DFT results

## monoclinic C1 La6 N2 (C2/m, #12)
r2SCAN+rVV10 results
occupation n_2p per N atom: 3.8
mean energy of the filled nitrogen 2p states measured from the Fermi level: -3.36 eV

## monoclinic Au2 Cs1 P2 Rb3 (Pm, #6)
r2SCAN+rVV10 results
occupation n_3p per P atom: 4.5
occupied P 3p band center relative to the valence band maximum: -1.84 eV

## monoclinic C₆H₁₀CdCl₄N₂ (P2₁/c, #14)
r2SCAN+rVV10 results
occupation n_2p per C atom: 2.8
occupied C 2p band center relative to the valence band maximum: -4.52 eV
occupation n_3p per Cl atom: 5.7
occupied Cl 3p band center relative to the valence band maximum: -1.26 eV

## orthorhombic I3 K4 O2 Rb3 (Immm, #71)
r2SCAN+rVV10 results
occupation n_5p per I atom: 5.7
occupied I 5p band center relative to the valence band maximum: -3.81 eV

## BaLaRuIn2 (P4/mmm)
DFT (r2SCAN) results
occupation n_5p per Ba atom: 5.9
mean energy of the filled barium 5p states measured from the Fermi level: -14.46 eV
occupation n_5d per La atom: 2.2
mean energy of the filled lanthanum 5d states measured from the Fermi level: -2.31 eV
occupation n_4f per La atom: 0.3
mean energy of the filled lanthanum 4f states measured from the Fermi level: -1.29 eV

## monoclinic Mn2 N2 P1 Sr1 (P2₁, #4)
DFT (r2SCAN) results
occupation n_3d per Mn atom: 5.6
mean energy of the filled manganese 3d states measured from the Fermi level: -3.07 eV
occupation n_3p per P atom: 3.9
mean energy of the filled phosphorus 3p states measured from the Fermi level: -3.75 eV
occupation n_2p per N atom: 4.2
mean energy of the filled nitrogen 2p states measured from the Fermi level: -4.16 eV

## monoclinic Ag3 Cl6 Hg1 (P2₁/c, #14)
r2SCAN+rVV10 results
occupation n_4d per Ag atom: 9.8
mean energy of the filled silver 4d states measured from the Fermi level: -2.66 eV
occupation n_5d per Hg atom: 10
mean energy of the filled mercury 5d states measured from the Fermi level: -6.12 eV
occupation n_3p per Cl atom: 5.5
mean energy of the filled chlorine 3p states measured from the Fermi level: -2.91 eV

## TiGeSb (P4/nmm)
DFT (r2SCAN) results
occupation n_3d per Ti atom: 3.0
mean energy of the filled titanium 3d states measured from the Fermi level: -1.56 eV
occupation n_4s per Ge atom: 1.4
mean energy of the filled germanium 4s states measured from the Fermi level: -8.58 eV
occupation n_4p per Ge atom: 2.8
mean energy of the filled germanium 4p states measured from the Fermi level: -3.51 eV

## monoclinic Mn3 Ti1 (Cm, #8)
DFT (r2SCAN) results
occupation n_3d per Ti atom: 2.9
mean energy of the filled titanium 3d states measured from the Fermi level: -1.49 eV
occupation n_3d per Mn atom: 5.7
mean energy of the filled manganese 3d states measured from the Fermi level: -2.75 eV

## monoclinic As1 Cl1 Cu2 O4 (P2₁/m, #11)
r2SCAN+U results
occupation n_2p per O atom: 5.0
occupied O 2p band center relative to the valence band maximum: -2.84 eV
occupation n_3p per Cl atom: 5.5
occupied Cl 3p band center relative to the valence band maximum: -2.39 eV

## Tutton salt K₂Zn(SeO₄)₂·6H₂O
DFT (r2SCAN) results
occupation n_3p per K atom: 6.0
occupied K 3p band center relative to the valence band maximum: -10.90 eV
occupation n_3d per Zn atom: 10
occupied Zn 3d band center relative to the valence band maximum: -3.19 eV
occupation n_1s per H atom: 0.4
occupied H 1s band center relative to the valence band maximum: -6.63 eV

## tetragonal Ca2 N1 Pt1 Rh1 (P4/mmm, #123)
DFT (r2SCAN) results
occupation n_4d per Rh atom: 8.0
mean energy of the filled rhodium 4d states measured from the Fermi level: -2.68 eV
occupation n_5d per Pt atom: 9.5
mean energy of the filled platinum 5d states measured from the Fermi level: -1.99 eV
occupation n_2p per N atom: 4.3
mean energy of the filled nitrogen 2p states measured from the Fermi level: -4.54 eV

## triclinic C₁₆H₁₄N₂O₅ (P1̄, #2)
r2SCAN+rVV10 results
occupation n_2p per N atom: 1.8
occupied N 2p band center relative to the valence band maximum: -8.85 eV

## monoclinic Ba4 Co4 La2 O15 Sr2 (Cc, #9)
r2SCAN+U results
occupation n_3d per Co atom: 6.9
occupied Co 3d band center relative to the valence band maximum: -4.35 eV
occupation n_2p per O atom: 5.1
occupied O 2p band center relative to the valence band maximum: -2.08 eV

## orthorhombic Ba3 Eu3 Na1 O20 Si6 (Ama2, #40)
DFT (r2SCAN) results
occupation n_5p per Ba atom: 5.9
occupied Ba 5p band center relative to the valence band maximum: -10.65 eV
occupation n_5d per Eu atom: 1.1
occupied Eu 5d band center relative to the valence band maximum: -3.05 eV
occupation n_4f per Eu atom: 6.2
occupied Eu 4f band center relative to the valence band maximum: -0.90 eV

## tetragonal C1 La2 Ni1 Pt1 (P4/mmm, #123)
DFT (r2SCAN) results
occupation n_5d per Pt atom: 9.0
mean energy of the filled platinum 5d states measured from the Fermi level: -3.09 eV
occupation n_2p per C atom: 3.3
mean energy of the filled carbon 2p states measured from the Fermi level: -3.09 eV

## Sc3Mn2PdGe3 (Amm2)
DFT (r2SCAN) results
occupation n_4s per Ge atom: 1.4
mean energy of the filled germanium 4s states measured from the Fermi level: -9.32 eV
occupation n_4p per Ge atom: 3.5
mean energy of the filled germanium 4p states measured from the Fermi level: -3.10 eV

## triclinic C₃₈H₂₈N₂O₈ (P1̄, #2)
r2SCAN+rVV10 results
occupation n_2p per N atom: 3.6
occupied N 2p band center relative to the valence band maximum: -4.20 eV

## orthorhombic Ge1 In1 S5 Sr2 (Cmc2₁, #36)
DFT (r2SCAN) results
occupation n_3p per S atom: 4.9
mean energy of the filled sulfur 3p states measured from the Fermi level: -3.81 eV

## monoclinic Co7 Ni1 P4 (Pm, #6)
DFT (r2SCAN) results
occupation n_3d per Co atom: 7.9
occupied Co 3d band center relative to the valence band maximum: -2.36 eV
occupation n_3d per Ni atom: 8.8
occupied Ni 3d band center relative to the valence band maximum: -2.17 eV
occupation n_3p per P atom: 3.7
occupied P 3p band center relative to the valence band maximum: -5.87 eV

## monoclinic C2 Cu1 N7 Sr6 (P2₁/c, #14)
DFT (r2SCAN) results
occupation n_3d per Cu atom: 9.5
occupied Cu 3d band center relative to the valence band maximum: -2.40 eV
occupation n_2p per C atom: 2.0
occupied C 2p band center relative to the valence band maximum: -6.92 eV
occupation n_2p per N atom: 4.4
occupied N 2p band center relative to the valence band maximum: -3.14 eV

## tetragonal Pd12 Sb1 Sc3 (P4/mmm, #123)
DFT (r2SCAN) results
occupation n_3d per Sc atom: 1.7
mean energy of the filled scandium 3d states measured from the Fermi level: -2.59 eV
occupation n_4d per Pd atom: 9.3
mean energy of the filled palladium 4d states measured from the Fermi level: -2.78 eV
occupation n_5s per Sb atom: 1.6
mean energy of the filled antimony 5s states measured from the Fermi level: -9.87 eV

## PtCuAg2 (P4mm)
DFT (r2SCAN) results
occupation n_5d per Pt atom: 9.2
mean energy of the filled platinum 5d states measured from the Fermi level: -2.77 eV
occupation n_3d per Cu atom: 9.8
mean energy of the filled copper 3d states measured from the Fermi level: -2.39 eV
occupation n_4d per Ag atom: 9.9
mean energy of the filled silver 4d states measured from the Fermi level: -4.69 eV

## C13H22N2O2 (P-1)
r2SCAN+rVV10 results
occupation n_2p per C atom: 2.8
occupied C 2p band center relative to the valence band maximum: -4.44 eV
occupation n_1s per H atom: 0.7
occupied H 1s band center relative to the valence band maximum: -4.71 eV
occupation n_2p per O atom: 4.7
occupied O 2p band center relative to the valence band maximum: -2.61 eV